| Formula | Symmetry | Theory | Remark | Net moment [μB per atom] |
|---|---|---|---|---|
| Ti2V2O7 | C2/m | r2SCAN+U | - | 0.00 |
| La2Yb2Te5 | C2/m | r²SCAN | - | 0.00 |
| Ca₂FeRh₄B₄ | Fmmm, No. 69 | r²SCAN | - | 0.00 |
| LiCaP | P63/mmc | LAK | - | 0.00 |
| Ni₃Si₂O₅(OH)₄ | P31m, No. 157 | r2SCAN+U | the magnetic order is undecided | 0.33 |
| ZrMnP₂S | P2₁/m, No. 11 | r2SCAN+rVV10 | - | 0.00 |
| In₃Ti₂N₅ | R3m, No. 160 | r²SCAN | - | 0.00 |
| B1 SrSe | - | r²SCAN | - | 0.00 |
| IrTa₂O₇ | P2₁/c, No. 14 | r2SCAN+rVV10 | - | 0.00 |
| NiFe₂B₂N₂Se₂S | Pc, No. 7 | r²SCAN | the magnetic order is undecided | 0.00 |
| La2CoNi9 | Immm | r²SCAN | - | 0.39 |
| Hf₂Ti₃Co₂Pd₁₃ | P4/mmm, No. 123 | r²SCAN | the magnetic order is undecided | 0.00 |